Calculated properties

Task: estimate the HSE06 result for substitutional chlorine on the sulfur site (site 3 of 4) in Ga3InS4 (P3m1) (sublattice concentration 1/16).
Answer: calculated HOMO-LUMO gap 0.000 eV

Q: What does PBE give for substitutional indium on the cadmium site in CdO2Zn (Pmm2) ((100) biaxial strain ε∥ = +1% (ordered-cell indexing), 25% In)?
A: The calculated HOMO-LUMO gap is 0.000 eV.

Task: estimate the LDA result for substitutional chlorine on the sulfur site (next to 3 Sn) in S2Se2SnTi (P3m1) (sublattice concentration 1/8).
Answer: calculated HOMO-LUMO gap 0.000 eV

Task: estimate the PBEsol result for ZnSnSb2 (I-42d) (remark: doubtful: the k-points may have missed a band edge, or a crossing of bands).
Answer: calculated HOMO-LUMO gap 0.029 eV

Q: What does PBEsol give for NaScZn4As4 (P-1)?
A: The calculated HOMO-LUMO gap is 0.000 eV.

Task: estimate the r2SCAN+D3(BJ) result for the neutral tungsten vacancy (next to 6 S) in SSeW (P-3m1) (periodic cell with 36 atoms).
Answer: calculated HOMO-LUMO gap 0.040 eV

Task: estimate the HSE06 result for a neutral interstitial copper atom in Al2AsGaP2 (P3m1) (periodic cell with 24 atoms).
Answer: calculated HOMO-LUMO gap 0.000 eV

Task: estimate the PBE result for Sb substituting for Te (next to 1 Al and 3 Cr) in CuCr4AlTe8 (I-4m2) (1 in 16) (remark: doubtful: the moment doesn't fit the electron count, so bands are partly filled on this k-mesh).
Answer: calculated HOMO-LUMO gap 0.000 eV

Q: What does PBE give for Al substituting for Si (site 2 of 2) in Si3As4 (P31c) (1 in 12)?
A: The calculated HOMO-LUMO gap is 0.000 eV.

Q: What does PBE give for a neutral As vacancy in Zn2SiGeAs4 (I-4) (40-atom cell)?
A: The calculated HOMO-LUMO gap is 0.000 eV.

Q: What does PBE+D3(BJ) give for substitutional tin on the indium site (site 2 of 2) in gamma-InSe (sublattice concentration 1/14)?
A: The calculated HOMO-LUMO gap is 0.000 eV.

Task: estimate the PBE result for a neutral germanium-on-cobalt antisite (next to 6 Co, 1 Ge and 6 Si) in Co4GeSi3 (R3) (periodic cell with 32 atoms).
Answer: calculated HOMO-LUMO gap 0.000 eV

Task: estimate the PBEsol result for Ga substituting for Sn in SnPb2Se2Te (C2/m) (1 in 5).
Answer: calculated HOMO-LUMO gap 0.000 eV

Task: estimate the PBE+D3(BJ) result for the neutral gallium vacancy in zincblende GaSb (periodic cell with 32 atoms).
Answer: calculated HOMO-LUMO gap 0.000 eV

Task: estimate the PBEsol result for substitutional lead on the copper site in chalcopyrite CuGaSe2 (-1.6% biaxial strain in the (001) plane, 1/8 doping).
Answer: calculated HOMO-LUMO gap 0.000 eV

Task: estimate the HSE03 result for substitutional titanium on the scandium site in double perovskite Cl6Cs2NaSc (sublattice concentration 1/4).
Answer: calculated HOMO-LUMO gap 2.485 eV, total spin moment ms of the cell 1 μ_B and maximum atom-resolved spin moment 0.887 μ_B

Task: estimate the r2SCAN+D3(BJ) result for a neutral H interstitial in Sb4Se3Te3 (P-1) (30-atom cell).
Answer: calculated HOMO-LUMO gap 0.000 eV

Q: What does PBE give for substitutional phosphorus on the sulfur site in PbSSeSn (Pmm2) (P doping level: 25%)?
A: The calculated HOMO-LUMO gap is 0.000 eV.

Task: estimate the PBEsol result for HfS4Se4Sn2Zr (C2/m).
Answer: calculated HOMO-LUMO gap 0.034 eV

Q: What does PBEsol give for the neutral silicon vacancy (site 3 of 3) in SiSn (Imm2) (periodic cell with 30 atoms)?
A: The calculated HOMO-LUMO gap is 0.000 eV.

Q: What does GFN1-xTB (tight binding) give for substitutional arsenic on the germanium site (site 3 of 3) in Ge3Si5 (P3m1) (sublattice concentration 1/12)?
A: The calculated HOMO-LUMO gap is 0.000 eV.

Q: What does PBE give for Bi5SbTe9 (Cm)?
A: The calculated HOMO-LUMO gap is 0.200 eV.

Q: What does PBEsol give for the neutral antimony vacancy in PtSbY (F-43m) (periodic cell with 24 atoms)?
A: The calculated HOMO-LUMO gap is 0.000 eV.

Q: What does LDA give for Sn substituting for In (site 1 of 2) in In2Ga2AlAs5 (Cm) (1 in 6)?
A: The calculated HOMO-LUMO gap is 0.000 eV.

Q: What does PBE+D3(BJ) give for a neutral selenium-on-tellurium antisite (site 5 of 5) in Sb4SeTe5 (P1) (periodic cell with 30 atoms)?
A: The calculated HOMO-LUMO gap is 0.097 eV.

Task: estimate the vdW-DF-cx result for GaIn3PSb3 (Pmm2).
Answer: calculated HOMO-LUMO gap 0.030 eV

Q: What does r2SCAN+rVV10 give for substitutional lead on the tin site in cubic SnTe (sublattice concentration 1/16)?
A: The calculated HOMO-LUMO gap is 0.114 eV.

Q: What does HSE06 give for the neutral silicon vacancy (site 2 of 4) in C5PbSi4 (R3m) (periodic cell with 30 atoms) (remark: doubtful: the moment doesn't fit the electron count, so bands are partly filled on this k-mesh)?
A: The calculated HOMO-LUMO gap is 0.000 eV, the total spin moment ms of the cell is 1.5 μ_B and the maximum atom-resolved spin moment is 0.385 μ_B.

Q: What does PBE+rVV10L give for substitutional phosphorus on the selenium site in HfSe2 (P-3m1) (12.5% P doping, -1% biaxial strain in the (0001) plane)?
A: The calculated HOMO-LUMO gap is 0.000 eV.

Task: estimate the r2SCAN+rVV10 result for a neutral Pb vacancy in Au2Pb (Fd-3m) (24-atom cell).
Answer: calculated HOMO-LUMO gap 0.000 eV

Task: estimate the PBE+D3(BJ) result for GaIn3N4 (P-43m).
Answer: calculated HOMO-LUMO gap 0.000 eV

Task: estimate the PBEsol+D3(BJ) result for N2SnZn (R3m).
Answer: calculated HOMO-LUMO gap 0.000 eV